Calculated properties

According to vdW-DF2, AgSnSb (F-43m, no. 216) (+2.25% [001] uniaxial strain) has an E_strain of 1.797 meV/atom and an applied uniaxial stress (σ > 0 for tension) of 0.906 GPa. According to r2SCAN+D4, CsCl-type KH (Pm-3m, no. 221) ((001) biaxial strain, ε = -1.2%) has an E_strain of 0.962 meV/atom and a ⟨σ∥⟩ (tension positive) of -0.703 GPa.